interstitial Fe in a-SiN:H with 20 at.% H, charge -1, mean over cells' lowest sites / r2SCAN meta-GGA (remark: the glass is a bond-switching model) / Bader charge of Fe 0.52 e / net spin moment 2 μB